formula & case & functional & remark & Gibbs energy of the reactant complex relative to the separated reactants (25 °C) [kJ/mol] & Gibbs energy of the first transition state relative to the separated reactants (Sn-F forms, 25 °C) [kJ/mol] & Gibbs energy of the first intermediate relative to the separated reactants (with the bond whole and a new group other than water on the metal, 25 °C) [kJ/mol] & Gibbs energy of the second transition state relative to the separated reactants (Sn-F forms, 25 °C) [kJ/mol] & Gibbs energy of the second intermediate relative to the separated reactants (with the bond whole and a new group other than water on the metal, 25 °C) [kJ/mol] & Gibbs energy of the third transition state relative to the separated reactants (2 H transfers, 25 °C) [kJ/mol] \\
\hline
HF$_2$⁻-mediated Sn–O bond cleavage in the Sn(OH)$_3$-OSi(OH)$_3$ cluster model of tin silicate in aqueous solution & with 3 extra explicit water molecules and 1 M etchant, route where the new group first attaches to the metal & ωB97M-V/C-PCM//B3LYP-D4 & this method missed its lab check; includes the metal's uptake of water; the metal may hold too few waters; forms with a further bridge, which can be much lower, were left out & -56.5 & -17.0 & -93.6 & -42.3 & -116.2 & -85.6 \\